We ran r²SCAN on HfO$_{6}$Ta$_{3}$ (R$\bar{3}$) and found that its ρ is 9.77 g cm⁻³, its energy above the lowest-energy combination of other phases is 3 meV atom⁻¹ and its E$_{coh}$ per atom is 7.59 eV per atom. We ran r²SCAN on RhTaO4 (I41md) and found that its ρ is 8.58 g cm⁻³ and its E$_{coh}$ per atom is 6.28 eV per atom.